| formula | symmetry | theory | result |
|---|---|---|---|
| mercurous molybdate | P2/c, monoclinic | r2SCAN+D4 | V/N 19.0 Å^3/atom |
| Sn2(SO4)F2 | C2/c | r2SCAN+rVV10 | mass density 4.60 g/cc; formation energy with respect to competing phases 126 meV per atom; cohesive energy (E_coh) 4.37 eV per atom |
| CdNaP | P4/nmm, tetragonal | r2SCAN | magnetization M 0.00 Bohr magnetons per atom |
| Y2LiNaF8 | Cmcm, orthorhombic | r2SCAN+rVV10 | lowest optical phonon frequency ω_opt(Γ) -43 cm⁻¹; highest phonon frequency at Γ with the non-analytical term correction 596 cm⁻¹ |